DFT results

Compound  Functional  Remark  Result
HfB2 (0001) on a 4H SiC (0001)B substrate, fit 3  r2SCAN+rVV10 with HSE06 band edges  this method failed a lab check: a barrier's change between two metals on one substrate  n-SBH 0.664 eV; p-SBH 2.48 eV
Hf (0001)–wurtzite-structured BeO (11−20) interface  r2SCAN+rVV10 with HSE06 band edges  -  n-SBH 4.41 eV
WN (10-12) on a tetragonal ZrO2 (001) substrate  r2SCAN+rVV10 with HSE06 band edges  this method failed a lab check: a barrier's change between two metals on one substrate  n-SBH 0.941 eV; p-SBH 4.75 eV
YbHg (111) on a Na3Sb (0001) substrate  r2SCAN+rVV10 with HSE06 band edges  this method failed a lab check: a barrier's change between two metals on one substrate  n-SBH -0.143 eV; p-SBH 1.03 eV
Au (111)/1L-InSe contact  r2SCAN+rVV10 with HSE06 band edges  this method failed a lab check: a barrier's change between two contacts, against spectra  n-SBH 0.448 eV; p-SBH 1.96 eV
Tl (10-10)/1L-WSSe (S side down) contact  r2SCAN+rVV10 with HSE06 band edges  this method failed a lab check: a barrier's change between two contacts, against spectra  n-SBH 0.236 eV; p-SBH 1.69 eV
Mo (110) on an AlGaN2 (010) [wurtzite (10-10)] substrate, fit 3  r2SCAN+rVV10 with HSE06 band edges  this method failed a lab check: a barrier's change between two metals on one substrate  n-SBH 1.94 eV; p-SBH 2.45 eV
TiAl3 (001) on a cubic ZnS (100) substrate, fit 2  r2SCAN+rVV10 with HSE06 band edges  this method failed a lab check: a barrier's change between two metals on one substrate  n-SBH 1.40 eV; p-SBH 2.00 eV